According to DFT-r2SCAN, PbZrO4 (space group I41md) (temperature: 300 K) has a phonon frequency below which 50% of the heat is carried for a grain size of 100 nm of 88 cm-1 and a phonon frequency below which 90% of the heat is carried for a grain size of 100 nm of 219 cm-1.
According to DFT-r2SCAN, SrSc2O4 (space group Cmcm) (at 600 K) has a phonon frequency below which 50% of the heat is carried for a grain size of 100 nm of 112 cm-1 and a phonon frequency below which 90% of the heat is carried for a grain size of 100 nm of 314 cm-1.
At the DFT-r2SCAN level, cubic Nd2O3 (temperature: 300 K) shows a phonon frequency below which 50% of the heat is carried for a grain size of 100 nm of 64 cm-1 and a phonon frequency below which 90% of the heat is carried for a grain size of 100 nm of 139 cm-1.
According to DFT-r2SCAN, Ca2TeO5 (space group C2/c) (at 600 K) has a phonon frequency below which 50% of the heat is carried for a grain size of 100 nm of 80 cm-1 and a phonon frequency below which 90% of the heat is carried for a grain size of 100 nm of 378 cm-1.